InSnSb (P3m1) by r²SCAN => Tc with μ* = 0.10 2.5 K, Tc with μ* = 0.16 1.2 K
Sc<sub>5</sub>Ge<sub>4</sub> (Pnma, No. 62) by PBEsol => Tc with μ* = 0.10 0.63 K, Tc with μ* = 0.16 0.00 K
beta-LiSn by r²SCAN => Tc with μ* = 0.10 0.87 K, Tc with μ* = 0.16 0.19 K
LaIr3B2 (P6/mmm) by r²SCAN => Tc with μ* = 0.10 5.0 K, Tc with μ* = 0.16 3.2 K